Calculated properties

Task: estimate the HSE06 result for oxygen vacancy in amorphous In–Zn–O (In:Zn = 1:3) (remark: a learned potential made the glass; not checked against measurements).
Answer: standard deviation over samples of the barrier to long-range migration out of the deepest site, charge state +2 0.18 eV

Task: estimate the PBEsol result for the band of the antisymmetric C-H stretch of CH3 bonded to Si (6 modes per cell) at the reacting site before the step O-SiMe3* + BCl3 → O-BCl2* + SiMe3Cl (earlier: SiMe3(NMe2) binds at O-H and loses NMe2 as HNMe2) on α-cristobalite SiO2(101) with 4.9 single silanols per nm² (1.6 nm² cell) (remark: such values missed their lab check in r2SCAN+rVV10).
Answer: intensity-weighted band center in the harmonic approximation 3036 cm^-1

Q: What does harmonic transition-state theory on r²SCAN+rVV10//rev-vdW-DF2 give for the reaction SiBr3CH3* → SiBr2CH3* + Br* on Si-terminated Mo5Si3(110) (remark: the same calculation in rev-vdW-DF2 missed its lab check on barriers; an adsorbed state has a lower form, perhaps behind a barrier; DFT didn't follow the whole path)?
A: The log₁₀ of the forward rate constant k_f (s⁻¹) at 200 °C is 7.4, the log₁₀ of the forward rate constant k_f (s⁻¹) at 300 °C is 8.3 and the log₁₀ of the forward rate constant k_f (s⁻¹) at 400 °C is 8.9.

Q: What does harmonic transition-state theory on RPBE//rev-vdW-DF2 give for the bond-breaking step RuOF4* → RuOF3* + fluorine adatom on ruthenium (0001) with a preadsorbed NH density of 7.9 nm⁻² (slab cell with a surface area of 1.02 nm²) (remark: the barrier may be too high, as the path starts above the reactants' lowest state; the layer rearranges into a higher form than its reference, and a lower one may exist; may be too fast, as any rise to the separated fragments isn't counted)?
A: The log₁₀ of the reaction probability per gas-surface collision at 300 °C, without blocking by the layer is 0.0.

Task: estimate the DD-r²SCAN result for the Ga_As defect in zinc-blende GaAs (minimum-energy configuration at every charge state).
Answer: lowest principal value of the elastic dipole tensor for q = -1, E_F = E_VBM (positive = expansive) -1.8 eV, intermediate principal component of the defect elastic dipole in charge state -1, Fermi energy at the valence-band maximum, positive for a defect that expands the host 4.2 eV and maximum principal elastic dipole, charge -1, E_F − E_VBM = 0 (positive for expansion) 4.2 eV

Q: What does harmonic transition-state theory on rev-vdW-DF2 give for HfI4* + SiCl3* → HfI3* + SiCl3I* over Si-terminated HfSi(210), with the axes ordered b < c < a (remark: this method missed its lab check on barriers; an adsorbate has partly split; close to its periodic image, so may depend on the cell's size; the barrier may be too low, as DFT didn't follow the whole path; a much lower path may exist)?
A: The common logarithm of the rate constant of the back reaction in s⁻¹ per site, at 300 °C and unit coverages is 6.1.

Q: What does PBEsol + non-self-consistent spin-orbit coupling on rescaled r²SCAN geometries give for a free-standing 1.34 nm thick (100) film of TaC (Fm-3m) (6 atomic layers, 300 K, current along [001]) (remark: not checked against measurements)?
A: The Sharvin conductance per unit width is 14.5 G₀/nm, the ballistic conductance per unit area is 0.843 ×10¹⁵ S/m², the ballistic conductance per unit area relative to bulk is 0.889 and the conductivity relative to bulk at the same constant relaxation time is 0.774.

Q: What does ωB97M-V/C-PCM//B3LYP-D4 give for Si–O bond cleavage in Si(OH)3-OSi(OH)3 (a cluster model of SiO2) by H3PO4 together with H3O⁺ in aqueous solution (1 M pre-complexed etchant, +3 explicit H2O, associative route) (remark: this method missed its lab check)?
A: The ΔG‡(TS1) vs. separated reactants (Si–O formation + H transfer, 25 °C) is 77.6 kJ mol⁻¹, the ΔG(INT) vs. separated reactants (adduct, 25 °C) is 38.5 kJ mol⁻¹, the Gibbs free energy of TS2 (Si–O bond cleavage with 2 H transfers) relative to the separated reactants at 25 °C is 74.0 kJ mol⁻¹ and the relative Gibbs energy of the post-reaction complex (25 °C, separated reactants as zero) is 41.0 kJ mol⁻¹.

Q: What does r²SCAN with HSE06 band edges give for the Ti_i defect in cubic Dy2O3 (remark: a lower state may be missing; an unsure finite-size correction; such peaks were too low in GaN)?
A: The PL peak position for radiative electron capture by the +4 charge state is 1.63 eV.

Task: estimate the r²SCAN on HSE06 geometries result for La_Al–Cu_i in corundum (Al2O3) (charge +3, spin 1, about C1 symmetry, nucleus: O with 1 Cu at 1.92 Å and 4 Al at 1.93 to 2.14 Å, 1.92 Å from the atom with the most spin) (remark: in a test radical the isotropic part was over 25% off the all-electron value).
Answer: ¹⁷O hyperfine coupling (A_xx + A_yy + A_zz)/3 -21.5 MHz and anisotropic ¹⁷O hyperfine coupling constant b (A∥ = a + 2b) -14.4 MHz

Q: What does r²SCAN+rVV10//rev-vdW-DF2 give for SiHCl2 adsorbate on Ni/Si-terminated NiSi(111) with a preadsorbed iPr-amd density of 1.3 nm⁻² (1.54 nm² cell, iPr-amd: N,N'-diisopropylacetamidinate) (remark: the same calculation in rev-vdW-DF2 missed its lab check on clean surfaces; the clean surface's cell may differ in width)?
A: The adsorption energy relative to that on the clean surface (positive = destabilized) is 0.01 eV.

Task: estimate the r²SCAN ΔSCF on r²SCAN+rVV10 geometries result for a Co atom (in C6H5CoO; bonded to 6 C, and to Ti of the surface) of the adsorbed product of the step CoCp(CO)2 → Co(C5H5)(CO)* + CO* on clean TiN(100) (adsorption density 0.86 nm⁻²) (remark: its lab check passed, but had no case like this; its calibration, in a metal, may not carry over; the product may have lower forms; less sure for a transition metal in a compound).
Answer: Co 2p3/2 core-level binding energy (CLBE, Fermi-level reference, aligned to one measured peak) 778.79 eV

Task: estimate the HSE06+D3(BJ)//r²SCAN+rVV10 result for Ti_2 supported on non-terminated Si(100) with a p(2×2) buckled-dimer structure (lowest-energy structure found, unreacted with the surface) (remark: the same calculation in r2SCAN+rVV10 missed its lab check; may include a change of the surface itself; an atom lies within the surface; the intact adatom is only metastable; rests on an intact structure that is metastable against reacting with the surface; the program warned about an electronic state; the flat form isn't level).
Answer: E_b/n relative to isolated adatoms (positive = attractive) -0.12 eV and adatom detachment energy (one atom, final state an isolated adatom) -0.24 eV

Task: estimate the r²SCAN+rVV10 result for Hf(NMe2)4 adsorbed on AlN(0001), with three F for every four top Al atoms (molecular adsorption, coverage 1.00 nm⁻²) (remark: partly dissociated, with a bond stretched by over 18%; the slab has an unscreened polarization field; a bond of the surface opens).
Answer: deformation energy of the substrate 2.76 eV, molecular deformation energy on adsorption 3.11 eV, interaction energy of the deformed adsorbate and surface -11.10 eV and non-local van der Waals contribution to the adsorption energy -1.11 eV

Task: estimate the r²SCAN+rVV10 result for the short-circuited W(110)/Pca2_1-HfO2(001)/W(110) heterostructure (8 cation planes thick, bcc W strained to fit the film, abrupt single-domain model, polarization counted from cubic fluorite, with 1/2 O added and 1/2 H added for each outermost cation at its top interface, polarized away from the top interface, at the interface that the polarization points toward) (remark: not checked against measurements).
Answer: interlayer spacing between the last cation layer of the film and the first electrode layer 2.56 Å, buckling of the first electrode layer 0.35 Å, areal Bader charge density of the nearer half of the electrode -0.14 e/nm², average net charge on the film's outermost oxygen atoms from Bader analysis -1.26 e and largest outward offset of the film's O from its terminal cation layer 0.87 Å

Q: What does ωB97X-D3(BJ) give for gaseous RhH(C2H4)(acac)F (acac: acetylacetonate) (remark: a species has a lower, rearranged form)?
A: The magnitude of the dipole moment is 5.23 D.

Q: What does HSE06 give for Ge_Zr–Hf_Zr in baddeleyite (ZrO2) (charge -1, spin 1/2, about C1 symmetry, nucleus: Zr with 7 O at 2.04 to 2.28 Å, 3.65 Å from the atom with the most spin) (remark: this charge is never the stable one; the isotropic part is numerically unsure by about 3 MHz; the isotropic part lacks core polarization)?
A: The a_iso(⁹¹Zr) is -7.09 MHz.

Q: What does binary-encounter-Bethe (BEB) theory on Hartree-Fock orbitals with an ωB97M-V threshold give for gaseous Fe(CO)3(NCMe) (name: (acetonitrile)tricarbonyliron) (remark: not checked against measurements)?
A: The total electron-impact ionization cross section at 8 eV is 0.246 Å², the total electron-impact ionization cross section at 10 eV is 0.619 Å², the total electron-impact ionization cross section at 12 eV is 1.09 Å² and the total electron-impact ionization cross section at 15 eV is 1.84 Å².

Q: What does ωB97M-V without VV10//ωB97X-D3(BJ) give for gaseous Sb(NHMe)3 (name: tris(methylamido)antimony)?
A: The permanent electric dipole moment is 0.57 D.

Task: estimate the rev-vdW-DF2 result for a bilayer of GaSe-type Ga2SeTe (Se-Ga-Ga-Te from the bottom) on SnSe2 sliding from AbC AbbA to AbC BccB stacking (sites lettered from the bottom, anions in capitals, strained to a common lattice) (remark: not checked against measurements; rough, as the gap is nearly or fully closed).
Answer: change in electrostatic potential difference across the slab (vacuum above minus vacuum below) 36.5 mV and switchable 2D polarisation (half the magnitude of the change in vertical dipole per unit area) 0.162 pC/m

Q: What does LC-ωPBE-D3(BJ)/SMD//B3LYP-D4 give for the splitting of Si(OH)3-Si(SiH3)(GeH3)2 (a cluster standing in for SiGe) at its Si-Si bond by HF in water (associative attack at 1 molar etchant, with 3 more water molecules included explicitly) (remark: this method missed its lab check)?
A: The ΔG‡ at 25 °C (maximum rise in G from the reactants or any prior minimum) is 74.4 kJ mol⁻¹ and the log10(k_Eyring/s⁻¹) per bond at 25 °C with 1 mol/L etchant is -0.2.

Task: estimate the rev-vdW-DF2 result for an ordered monolayer of the carboxylic acid C13H23F3O2 (R-COOH → RCOO* + ½ H2, R = 12,12,12-trifluorododecyl) on adsorbate-free W(110) surface (4.04 molecules/nm², 2 per cell) (remark: a carboxylate has bent over, and binds through its carbon too).
Answer: number of gauche dihedrals in the tail chains 0 per cell, average number of bonds to the surface 4 per molecule, mean bond length between adsorbate O and surface W 2.15 Å and mean bond length between adsorbate C and surface W 2.45 Å

Task: estimate the RPBE at r²SCAN's lattice result for C on O's site next to Mg on Hf's site in HfZrO4 (Pc) (polar orthorhombic phase, Hf and Zr in alternate (001) planes, charge -2, at a 3-fold site of O, C1 symmetry, local vibrational mode: the only one, mainly a stretch of O-C) (remark: its lab check passed, but had no case like this).
Answer: harmonic wavenumber 827 cm^-1

Task: estimate the PBEsol on HSE06 geometries result for a Si vacancy with added 2 H (charge 0; 2.1 Å into the 4H-SiC from the interface; nearest its centre are H at 0.8 Å, H at 0.9 Å and C at 1.8 Å) in a stack of SiO2 on (11-20) 4H-SiC (remark: atoms' shifts narrowly missed their lab check; one small model of the interface).
Answer: defect-induced C 1s core-level binding-energy shift without final-state effects, for an individual atom 1.8 Å from the defect centre -0.20 eV, defect-induced C 1s core-level binding-energy shift without final-state effects, for an individual atom 1.9 Å from the defect centre -0.37 eV, defect-induced C 1s core-level binding-energy shift without final-state effects, for an individual atom 2.2 Å from the defect centre 0.40 eV, defect-induced C 1s core-level binding-energy shift without final-state effects, for an individual atom 2.3 Å from the defect centre 0.27 eV, defect-induced Si 2p core-level binding-energy shift without final-state effects, for an individual atom 2.7 Å from the defect centre -0.11 eV and mean initial-state Si 2p core-level shift (CLS) in binding energy due to the defect for 2 atoms at 2.9 Å from its centre -0.08 eV

Q: What does r2SCAN give for a Zn atom (bonded to 4 O; 3.24 Å from the defect) at an O vacancy holding one H (charge -1; as H on metal; the missing O was bonded to 1 In, 1 Ga and 2 Zn; nearest metals Zn at 1.3 Å, Ga at 1.9 Å, Zn at 1.9 Å, In at 2.6 Å and Ga at 3.2 Å) in amorphous InGaZnO4 quenched at 3 K/ps (remark: not checked against measurements; a learned potential made the glass; it may ionize in a larger cell; metals trap two of the electrons, and in HSE06 such forms are almost never as stable as charge +1; without the cell's charged background, about 0.2 eV higher per unit of positive charge; with the core hole its sign may differ)?
A: The initial-state zinc 1s core-electron binding energy minus its mean value in the film without defects is 0.46 eV and the initial-state Zn 1s core-level binding energy shift relative to the same atom in the defect-free structure is 0.27 eV.

Q: What does HSE06 ΔSCF on r²SCAN+rVV10 geometries give for a surface N atom (bonded to 2 Si, and to Sn of the adsorbate; 0.1 Å below the adsorbate-free surface's top heavy atom) beside intact adsorbed Sn(NMe2)4 on pristine (0001) facet of β-phase Si3N4 (adsorption density 0.67 nm⁻²) (remark: its lab check passed, but had no case like this; the surface is metastable, as it has a lower form)?
A: The E_B(N 1s) (adsorbate-free surface E_vac = 0, calibrated to one experimental line) is 402.94 eV and the ΔE_B(N 1s) relative to the substrate line is 0.28 eV.

Task: estimate the r²SCAN with HSE06 band edges result for the Sr_Ge defect in rutile GeO2 (P4_2/mnm, #136) (chemical potentials referenced to the elemental phases) (remark: not converged with the cell's size; not checked against measurements).
Answer: defect formation energy with E_F halfway between the VBM and CBM 4.24 eV and q minimizing the formation energy E_f(q) at E_F = E_g/2 above the VBM -2 e

Task: estimate the r²SCAN+rVV10 result for zinc and silicon co-doped Al0.75Sc0.25N, rocksalt phase, at 4.17% and 4.17% of the cation sites, respectively (σ = 0, single SQS configuration, Al32Sc12Si2Zn2N48) (remark: not checked against measurements).
Answer: a-axis lattice constant 4.173 Å

Q: What does rev-vdW-DF2 give for Br-precovered Mo(321) (7.2 Br per nm²) with adsorbed NH2 (slab cell with a surface area of 1.11 nm²)?
A: The closest N(ads)–Mo(surf) contact is 2.12 Å and the N–H bond distance in the adsorbate is 1.03 Å.

Q: What does r²SCAN+rVV10//rev-vdW-DF2 give for the bond scission of adsorbed Al(CH3)Cl that gives AlCl* and CH3* on the Al-terminated (10-11) surface of Ni2Al3 (remark: this method puts whole depositions too far uphill)?
A: The Δ_rE for separately adsorbed species is -0.40 eV.

Q: What does r²SCAN+rVV10 give for polar orthorhombic (Pca21) Hf0.5Zr0.5O2 with Sn on 6.25% of the cation sites ((111) film at +2% biaxial strain, one quasi-random Hf15Zr15Sn2O64 cell, uniform polarization reversal with the polar and spacer layers swapping roles) (remark: another path to the same state is lower)?
A: The transition-state cell volume normalized per cation site is 35.70 Å³ and the theoretical energy gap (at the transition state) is 4.77 eV.

Task: estimate the r²SCAN with HSE06 band edges result for the Ag_Al defect in rhombohedral perovskite LaAlO3 (remark: less sure for a partly filled d or f shell; r2SCAN misplaces the host's 4f levels; the host's gap may be too narrow).
Answer: transition level ε(+2/+1) measured from the VBM 1.28 eV, transition level ε(+2/+1) measured down from the CBM 4.04 eV, transition level ε(+1/0) measured from the VBM 1.54 eV, donor ionization energy (+1/0) 3.78 eV, acceptor ionization energy (0/-1) 2.62 eV and transition level ε(0/-1) measured down from the CBM 2.69 eV